the entrance complex for the ZrCl$_3$ + SiCl$_4$ abstraction channel of the gas-phase ZrCl$_4$ + SiCl$_3$ reaction (doublet state) was studied in ωB97X-D3(BJ), where its r_Zr–Cl (bond cleaved in the reaction) equals 2.33 Å, its Zr–Cl Mayer BO (bond cleaved in the reaction) equals 1.09, its Si-Cl bond distance (bond that forms during the reaction) equals 3.32 Å and its Mayer bond order of the Si–Cl bond formed in the reaction equals 0.04.